Simulation summary

Within r²SCAN+rVV10//rev-vdW-DF2, Al(C₂H₅)₃ adsorbed on the Al/Ni-terminated (110) surface of NiAl at an acetylacetonate precoverage of 2.4 nm⁻² (1.64 nm² cell, acac: acetylacetonate) (remark: a rough estimate, and no saddle; the path's top lies elsewhere) is found to have an adlayer penetration energy, referenced to the gas-phase molecule of 0.07 eV.
Within DFT (r2SCAN), anatase TiO₂ (I41/amd) with a 0.781% H fraction on the O sublattice (4.6×10²⁰ cm⁻³) (without spin-orbit coupling, periodic arrangement of neutral dopant atoms, undoped bulk r2SCAN cell dimensions) (remark: not checked against measurements) is found to have a ratio of free-electron concentration to dopant concentration of 1.
Within LAK ΔSCF on r²SCAN geometries, a Hf atom (bonded to 6 O at 2.01 to 2.23 Å and 1 Pt at 3.43 Å; 2.2 Å from the defect's centre; 2.6 Å into the monoclinic HfO2(010) from the electrode's outer plane) at an O vacancy (4.1 Å into the monoclinic HfO2(010) from the electrode's outer plane) in a stack of monoclinic-phase HfO₂(010) between two Pt(111) electrodes (remark: atoms' shifts narrowly missed their lab check; one small model of the interface; atoms move off their sites; the defect has rebonded away from its first site; the frozen core made Hf's shifts 21% too large in test molecules) is found to have a change in the same atom's Hf 4f binding energy on introducing the defect of 0.30 eV.
A Cl atom (in C2H7Cl2HfN2; bonded to Hf; accepting an H bond from O; one of 2 alike) of the adsorbed product of the step O-HfCl3* + Me2NNH2 → O-HfCl2(NHNMe2)* + HCl (earlier: HfCl4 binds at O-H and loses Cl as HCl) on (101)-oriented α-cristobalite SiO₂ with a single-silanol surface concentration of 4.9 × 10¹⁴ cm⁻² (surface coverage 0.61 nm⁻²) was studied in r²SCAN+rVV10 (remark: the product may have lower forms), where its internuclear distance of the chlorine-hafnium bond equals 2.44 Å, its H···A distance as acceptor A in O–H···A equals 2.31 Å and its Δz above the uppermost heavy atom of the adsorbate-free surface equals 2.0 Å.